Task: estimate the PBE result for sodium tetrafluoroborate in F-43m.
Answer: formation energy from the elements -2.92 eV per atom
Experiment gives NaBF4 (Cmcm) a formation enthalpy of -1774 kJ/mol (single crystal, 298 K).

Q: What does HSEsol give for Ag$_3$K$_3$P$_2$ in R-3m?
A: The formation energy from the elements is -0.35 eV per atom.

Task: estimate the PBE result for GdMgCuAu in F-43m.
Answer: formation energy from the elements -0.47 eV per atom

Q: What does r2SCAN give for lutetium chloride in C2/m?
A: The formation energy from the elements is -2.57 eV per atom.
Experiment gives it a formation enthalpy of -227.9 kcal/mol (298 K).

Q: What does r2SCAN give for NaTa2S4 in Pmm2?
A: The formation energy from the elements is -1.38 eV per atom.

Q: What does PBE give for SnV$_4$TaC$_3$ in Pmn2$_1$?
A: The formation energy from the elements is -0.43 eV per atom.

Q: What does r2SCAN+rVV10 give for BiCsGeS$_4$ in P2$_1$?
A: The formation energy from the elements is -0.79 eV per atom.

Task: estimate the r2SCAN result for Mn$_3$As$_2$ in P-4m2.
Answer: formation energy from the elements -0.44 eV per atom

Task: estimate the r2SCAN result for LuLaCs$_2$O$_4$ in C2/m.
Answer: formation energy from the elements -2.81 eV per atom

Q: What does r2SCAN give for triclinic NaCo2(PO4)2 in P1, no. 1?
A: The formation energy from the elements is -1.97 eV per atom.

Task: estimate the r2SCAN result for KB6 in Pm-3m.
Answer: formation energy from the elements -0.08 eV per atom

Q: What does r2SCAN+rVV10 give for Ni$_2$CsSe$_2$ in I4/mmm?
A: The formation energy from the elements is -0.65 eV per atom.

Q: What does optB86b-vdW give for PtO2 in P63mc?
A: The formation energy from the elements is -0.58 eV per atom.
In the lab, PtO2 (phase not stated) shows a formation enthalpy of -133.3 kJ/mol.

Task: estimate the r2SCAN result for W$_5$Na$_2$O$_{16}$ in Fmm2.
Answer: formation energy from the elements -2.28 eV per atom

Q: What does r2SCAN give for Rh$_4$GaLiO$_8$ in F-43m?
A: The formation energy from the elements is -1.26 eV per atom.

Task: estimate the r2SCAN result for InMg$_4$Ca$_5$ in R-3m.
Answer: formation energy from the elements -0.20 eV per atom

Task: estimate the r2SCAN+U result for Fe$_2$Cs$_7$F$_{11}$ in Cmmm.
Answer: formation energy from the elements -2.78 eV per atom

Q: What does r2SCAN+D4 give for SbBr4Cl in P-1?
A: The formation energy from the elements is -0.53 eV per atom.

Task: estimate the r2SCAN+rVV10 result for AlNi$_3$RbO$_8$ in R3m.
Answer: formation energy from the elements -1.58 eV per atom

Q: What does r2SCAN give for diniobium nitride in P-3m1?
A: The formation energy from the elements is -0.92 eV per atom.
Measurements on Nb2N (phase not stated) find a formation enthalpy of -246.9 kJ/mol (298 K).

Q: What does PBEsol give for Ag$_6$RbSb$_3$ in Cm?
A: The formation energy from the elements is -0.06 eV per atom.

Task: estimate the r2SCAN result for WAgNa$_4$O$_6$ in C2/m.
Answer: formation energy from the elements -1.80 eV per atom

Q: What does r2SCAN give for NaSi$_2$O$_5$H in Cc?
A: The formation energy from the elements is -2.49 eV per atom.

Q: What does r2SCAN give for TaKN$_2$ in P6$_3$/mmc?
A: The formation energy from the elements is -1.02 eV per atom.